According to r²SCAN, the Σ85 (920)[001] symmetric tilt grain boundary in fcc Al has a shortest Al-Al distance of 2.58 Å.